Formula	Space group	System	Theory	Substitution energy [eV]
Hg4S2SeTe	Pmm2	I substituting for Se, 1 in 4	DFT-PBEsol	0.01